DFT results

Compound & Symmetry & Theory & Average DOS within approximately ±0.4 eV of the Fermi level [states/eV per atom] \\
\hline
TiIrAl5 & #123 & r2SCAN+SOC & 0.396 \\